Simulation summary

* N• centre with two Si back-bonds near the interface of nitrided SiO2 on Si0.75Ge0.25(110) with its in-plane lattice matched to Si, 0.3 Å into the amorphous SiO2 from interface 2, total charge 0, reaction: N-H + H′2 → N-H′ + HH′: RPBE + transition-state theory with a kT/h prefactor (remark: one path at one site in one model; the same calculation in HSE06 missed its lab check) log10 of the ZPE-corrected forward rate constant in s⁻¹ at 125 °C -26.7, log10 of the ZPE-corrected forward rate constant in s⁻¹ at 400 °C -10.3, log10 of the backward rate constant in s⁻¹, including ZPE correction, at 125 °C -26.5, log10 of the backward rate constant in s⁻¹, including ZPE correction, at 400 °C -10.2
* O(2×1)/Mo(110) with threefold-hollow adsorption at θ_O = 0.5, C atom (in C13H17HfO; bonded to H, 2 C and Hf; one of 8 alike) of reacted Hf(MeCp)2Me(OMe) (split into C13H17HfO (on Mo and O) and CH3 (on Mo)), 0.55 nm⁻² coverage: r²SCAN ΔSCF on r²SCAN+rVV10 geometries (remark: not checked against measurements; other products may be lower) core-level C 1s binding-energy shift (relative to C bonded to H, 2 C and Hf in gaseous Hf(MeCp)2Me(OMe), a mean over 8 such atoms, after adding the adsorbate-free surface's work function) -0.15 eV, initial-state part of the C 1s shift (relative to C bonded to H, 2 C and Hf in gaseous Hf(MeCp)2Me(OMe), a mean over 8 such atoms, after adding the adsorbate-free surface's work function) 1.54 eV, final-state (screening) part of the C 1s shift (relative to C bonded to H, 2 C and Hf in gaseous Hf(MeCp)2Me(OMe), a mean over 8 such atoms, after adding the adsorbate-free surface's work function) -1.69 eV
* hydroxylated rutile-SnO2(110) carrying 4.7 terminal OH nm⁻² and 4.7 bridging OH nm⁻², reaction O-In(acac)2* + H2O → O-In(OH)(acac)* + Hacac (co-reactant's ligand exchange; following O-H* + In(acac)3 → O-In(acac)2* + Hacac; the grafted In is bonded to one O and one OH of the surface), 1.29 nm² supercell: HSE06-D3(BJ)//r²SCAN+rVV10 (remark: r2SCAN+rVV10 missed its lab check on barriers; a higher saddle may lie on the way; sensitive to the slab's thickness) ΔE‡ (from the adsorbed state) 0.66 eV, transition-state energy relative to the separated reactants -0.08 eV
* N substituting for C close to the interface of SiO2 with the polar 4H-SiC surfaces, 3.9 Å into the 4H-SiC from interface 1, the Si face, (0001), of 4H-SiC against SiO2, at a site bonded to 4 Si, Fermi level at the VBM of 4H-SiC, against N2 molecules and graphite: r2SCAN meta-GGA (remark: one site in one model; a charge may be bound only by the small cell; not checked against measurements) E^f (q = 0) 0.65 eV
* (0001)-oriented α-Al2O3 with a hydroxylated surface (15.3 bridging OH sites/nm²), band of the rock of CH3 bonded to Si (the 2nd highest in wavenumber of 3 such; 2 modes per cell) at the reacting site before the step O-SiMe3* + AlMe3 → O-AlMe2* + SiMe4 (earlier: SiMe3(NMe2) binds at O-H and loses NMe2 as HNMe2), 1.4 nm² surface cell: GGA-PBEsol (remark: not checked against measurements) IR band intensity per simulation cell (electric field along the surface normal) 4.3 km/mol
* gaseous GaHMe, name: hydrido(methyl)gallium: G0W0@ωB97X-D3(BJ)//ωB97X-D3(BJ) (remark: not checked against measurements) BE of occupied level 1 (levels counted from the highest, degeneracies grouped) 7.5 eV, BE of occupied level 2 (levels counted from the highest, degeneracies grouped) 10.2 eV, BE of occupied level 3 (levels counted from the highest, degeneracies grouped) 10.8 eV, BE of occupied level 4 (levels counted from the highest, degeneracies grouped) 13.8 eV, BE of occupied level 5 (levels counted from the highest, degeneracies grouped) 14.1 eV, BE of occupied level 6 (levels counted from the highest, degeneracies grouped) 14.2 eV
* amorphous In-Ga oxide (In:Ga = 2:1), In atom (bonded to 5 O; 3.64 Å from the defect) at an O vacancy (charge +2; the missing O was bonded to 2 In and 1 Ga; nearest metals Ga at 2.1 Å, In at 2.3 Å, In at 2.4 Å, In at 3.4 Å and In at 3.6 Å): HSE06 on r²SCAN geometries (remark: such values missed their lab check, which had only other elements; a learned potential made the glass) quadrupole coupling constant C_Q of ¹¹⁵In -285 MHz
* hexagonal La2O3 (space group P-3m1), N on O's site next to Si on La's site, in its lowest form at each charge: DD-r²SCAN (remark: its two charges lie on unlike sites or axes; not checked against measurements) (0/2−) thermodynamic transition level above the valence band edge 5.37 eV, shift per unit pressure of the (0/-2) defect level measured from the valence band edge, ET − EV 31 meV/GPa, shift per unit pressure of the (0/-2) trap depth measured from the conduction band edge, EC − ET -28 meV/GPa
* first transition state encountered when aqueous F⁻ breaks the Si-Ge bond of Si(GeH3)(OH)2-GeH3 (a cluster representing SiGe), no further explicit waters, etchant at 1 mol/L, associative path; at this point: Si-F forms: B3LYP-D4/C-PCM Si–Ge(leaving group) distance 2.389 Å, absolute value of the imaginary frequency 156 cm^-1, interatomic distance r(Si-F) for the developing bond 2.356 Å, forming bond–leaving group bond angle 78 degrees
* zinc-blende GaP (space group F-43m), Ag on Ga's site, charge -2: r2SCAN meta-GGA average partial charge from Bader analysis of 4 phosphorus atoms 2.4 Å away from the defect center -0.72 e, average partial charge from Bader analysis of 11 gallium atoms 3.8 Å away from the defect center 0.79 e
* thermal ALD of TiSi2 on Si/Ti-terminated C54-TiSi2(131) (axes a < b < c) from TiCpCl3, then SiH2Cl2, doses: 10 Pa for 2 s then 100 Pa for 10 s, with 5 s purges: a mean-field microkinetic model on r²SCAN+rVV10//rev-vdW-DF2 (worse than guessing on published processes) (remark: this model missed its lab check; the model has no sink for the precursor's carbon, so any that stays limits growth; some by-products' volatility is assumed; saturation is unsure, as dense layers rebuild the surface; no growth of TiSi2, with solid SiC favoured; that may be false, as this functional puts deposition too far uphill) net number of Si atoms deposited per unit area per cycle at 100 °C 0.00 atoms/nm², net number of Ti atoms deposited per unit area per cycle at 100 °C 0.00 atoms/nm², net number of Si atoms deposited per unit area per cycle at 300 °C 0.00 atoms/nm², net number of Ti atoms deposited per unit area per cycle at 300 °C 0.00 atoms/nm²
* CuAl2 (space group I4/mcm), randomly placed Ir atoms on Cu sites, 11.9 per 100 lattice sites, or 36% of the Cu sites: LDA on PBEsol geometries N(EF) 0.39 states/(eV atom)
* Ru–ring bond cleavage in adsorbed Ru(cyclo[CCHCHCHCH]) on Ru(10-11), giving Ru* and cyclo[CCHCHCHCH]*: harmonic transition-state theory on RPBE//rev-vdW-DF2 (remark: an adsorbate's ring lies on the surface, and has nearly left its metal) log10 k_fwd (s⁻¹) at 200 °C 6.4, log10 k_fwd (s⁻¹) at 300 °C 7.6, log10 k_fwd (s⁻¹) at 400 °C 8.4
* CH3C(O)2CHCO on the (100) surface of iridium: RPBE//rev-vdW-DF2 (remark: the same calculation in rev-vdW-DF2 missed its lab check) formation energy (gas-phase references: CH4, H2O, H2) 6.36 eV
* near-interface Si dangling bond with three Si back-bonds at SiO2/Si(001) in model 3, 0.8 Å into the Si from interface 2, total charge 0, reaction: Si• + HF → Si-F + H: r2SCAN meta-GGA (remark: one path at one site in one model; the released atom ends up bonded, not free; the products have a lower arrangement; not checked against measurements) final-state energy on the reaction path, measured from the unreacted neutral dangling bond and isolated HF -0.50 eV
* rock-salt MgO, Au incorporated on the Mg sublattice (AuMg), charge -1, atom: O with 5 Mg at 1.93 to 2.11 Å and 1 Au at 2.35 Å, 2.3 Å from the defect: r²SCAN ΔSCF (remark: such values missed their lab check) O 1s BE shift vs. pristine crystal -1.12 eV, O 1s initial-state CLS vs. defect-free bulk -0.64 eV, screening contribution to the O 1s binding-energy shift with respect to the pristine crystal -0.48 eV
* cubic Sc2O3 (space group Ia-3), Zr–H complex (Zr_Sc–H_i), lowest formation energy configuration for each q: r2SCAN meta-GGA (remark: the pair may not be bound; not checked against measurements) (2+/0) thermodynamic transition level above the valence band edge 2.63 eV, shift per unit pressure of the (+2/0) defect level measured from the valence band edge, ET − EV -4 meV/GPa, shift per unit pressure of the (+2/0) trap depth measured from the conduction band edge, EC − ET 12 meV/GPa
* beta-Si3N4 (space group P63/m), interstitial Ag, charge 0, spin 1/2, about C3h symmetry, nucleus: Ag with 9 N at 2.53 to 2.86 Å and 3 Si at 2.71 Å, part of the defect and with the most spin: PBEsol on HSE06 geometries (remark: transition-metal guests' couplings missed their lab check; the orbital term is left out, and may be large) axial component b of the ¹⁰⁷Ag hyperfine tensor (A∥ = A_iso + 2b) -0.74 MHz
* transition state of the gas-phase protolysis MoHCp(CO)3 + CH3OH → MoH(CH3O)(CO)3 + CpH, via the spin-singlet route: ωB97X-V length of the breaking Mo–C bond 2.50 Å, Mayer bond order (MBO) of the Mo–C bond being broken 0.82, length of the breaking H–O bond 1.32 Å, Mayer bond order (MBO) of the H–O bond being broken 0.30, Mo···O separation in the nascent bond 2.05 Å, Mayer bond order (MBO) of the Mo–O bond being formed 0.47
* oxygen vacancy in TiN(001)/m-HfO2(010)/TiN(001) stack with 7.5 extra O atoms per nm², distance to the outermost electrode plane 9.6 Å, interface 1, in HfO2 (monoclinic), coordination 4 Hf, sheet density 9.4×10¹³ cm⁻²: HSE06 hybrid DFT (remark: one site in one model; not checked against measurements) defect formation energy for electrons exchanged with the electrode Fermi level, with respect to O2 molecules 6.40 eV, ΔE_scav for this O taking an inner N site of the electrode, with the N displaced towards or into the interface, negative if favorable 5.83 eV, oxygen scavenging energy of this site, with the O filling an existing N vacancy of the electrode (negative = favorable) 1.66 eV, relocation energy of oxygen from this site to the nearest interface (negative if favorable) 4.13 eV
* amorphous Ga-Zn oxide (Ga:Zn = 2:1), O atom (bonded to 2 Ga and 1 Zn; 3.58 Å from the defect) at interstitial H (charge -1; as H on metal; nearest metals Ga at 1.5 Å, Zn at 2.4 Å, Ga at 2.5 Å, Ga at 2.9 Å and Ga at 3.3 Å): r2SCAN meta-GGA (remark: not checked against measurements; a learned potential made the glass; usually not the lowest form at this charge; without the cell's charged background, about 0.2 eV higher per unit of positive charge; with the core hole its sign may differ) O 1s BE shift (initial state only) vs. mean O BE of the defect-free film -0.30 eV, O 1s binding energy shift in the initial-state approximation, relative to the same atom without the defect -0.09 eV
* low-cristobalite SiO2 (101) facet terminated by single silanols at 4.9/nm², Si atom (in H5N2Si; bonded to 2 H and N, and to O of the surface) of the adsorbed product of the step O-SiH3* + N2H4 → O-SiH2(NHNH2)* + H2 (earlier: SiH3(NiPr2) binds at O-H and loses NiPr2 as HNiPr2), 0.61 nm⁻² coverage: r²SCAN+rVV10 (remark: the product may have lower forms) Si-H bond distance 1.48 Å, Si-N bond distance 1.71 Å, length of the Si-O bond to the substrate 1.63 Å, vertical position with respect to the top non-H surface atom prior to adsorption 1.3 Å
* a-ZrO2/a-Al2O3 interface with a nearby oxygen vacancy, with the Fermi level at the a-ZrO2 VBM and O2 molecules as reference state, 1.9 Å into a-Al2O3 from interface 1, 3 aluminum neighbors: r2SCAN meta-GGA (remark: one site in one model; includes a wider rearrangement of the stack; not checked against measurements) E^f (q = +1) 4.11 eV
* H-terminated Si(100)-(2×1) (one H per dimer atom), band of the bend of CH bonded to two C and Ru (mixed with the C-C stretch of CH bonded to two C and Ru; the 3rd highest in wavenumber of 5 such; 3 modes per cell) at the reacting site after the step Si-H* + Ru(EtCp)(dmpd) → Si-Ru(EtCp)* + Hdmpd (dmpd = 2,4-dimethylpentadienyl), 1.2 nm² surface cell: rev-vdW-DF2 (remark: not checked against measurements; the product may have lower forms) IR band intensity per simulation cell (electric field along the surface normal) 17 km/mol
* a shorted capacitor of polar (Pca21) Hf0.5Zr0.5O2 (001) between Mo(110) electrodes, 8 cation planes thick, ordered alloy, bcc Mo strained to fit the film, abrupt single-domain model, polarization counted from cubic fluorite, with V in place of all the outermost cations and 1/2 O added for each outermost cation at its top interface, polarized away from the top interface: r²SCAN+rVV10 (remark: not checked against measurements; sensitive to spin) top-interface n-type SBH change from its stoichiometric value 0.62 eV
* 4H-SiC (space group P63mc), F–vacancy complex (FC–VC), both on k sites of C, spin moment 0 μB in charge state +1 and 1 μB in charge state 0, metastable in charge state +1: DD-r²SCAN (remark: other motions may carry the capture; the carrier moves to other atoms on the way, and a lower barrier may exist; one vibration describes it poorly; such barriers missed their lab check, and real ones can be far lower) Marcus electron-capture barrier, q = +1 0.20 eV
* in-plane Se_S + V_S pair in a suspended 2H-MoS2 monolayer: r²SCAN+rVV10 (remark: such values missed their lab check) (0/−) thermodynamic transition level above the valence band edge 1.54 eV, (0/−) thermodynamic transition level below the conduction band edge 0.22 eV, vacuum-aligned ε(0/-1) -4.62 eV
* dissociation of adsorbed Al(CH3)2Cl into adsorbed Al(CH3)2 and Cl on PF3-precovered Al/Rh-terminated RhAl(110) (3.0 PF3/nm²), supercell area of 1.01 nm²: rev-vdW-DF2 (remark: this method missed its lab check on clean surfaces' barriers; the saddle has no imaginary mode on a rigid slab) Ea from the adsorbed reactant 0.24 eV, transition-state energy referenced to the vapour-phase reactant -1.16 eV, transition-state energy relative to that on the clean surface, both referenced to the gas phase 0.37 eV
* 1.4×10²¹ cm⁻³ Be-doped InAlP2 (P-4m2 host, In-site dopant fraction 12.5%), ordered-alloy model without spin-orbit coupling, periodic arrangement of neutral dopant atoms, undoped bulk r2SCAN cell dimensions: HSE06 on r²SCAN geometries (remark: not checked against measurements) Fermi level penetration into the valence band (rigid bands of the pure host, same hole density) 0.306 eV, electronic density of states at EF from the undoped band structure, held rigid with the same number of valence band holes 9e+21 per eV per cm³
* vitreous Nb2O5, reaction Nb-O + H2 → Nb-H + H-O of one molecule with one Nb-O bond, single typical site: bond length 1.86 Å, Nb under attack with 6 O neighbors, departing O with 2 Nb neighbors and a bond angle of 145°: PBE0-D3(BJ) on r²SCAN+rVV10 geometries (remark: not checked against measurements; a learned potential made the glass; the search is unsure in glasses with a metal) initial-state energy (molecule next to the bond) referenced to the free gas and the bare glass 0.05 eV
* clean AlN(11-20), neutral Sn atom on Al's site, 1.07 nm² cell: r²SCAN+rVV10 (remark: its k-points omit Γ, so the gap may be too wide; the reference has a trapped carrier, so it depends on that one's depth) highest occupied level of the slab with Sn in the top atomic layer, relative to vacuum -5.22 eV, lowest empty level of the slab with Sn in the surface atomic layer, with respect to the vacuum level -3.95 eV, HOMO energy of the slab with Sn in the second atomic layer vs. vacuum -3.45 eV, E_LUMO − E_vac of the slab with Sn in atomic layer 2 -2.65 eV
* monoclinic HfO2 (space group P21/c), Ni interstitial defect (Ni_i), total spin moment of 0 μB in the +2 charge state and 1 μB in the +1 charge state: r2SCAN meta-GGA (remark: such values missed their lab check) emission FWHM at 0 K for electron capture in charge state +2 0.59 eV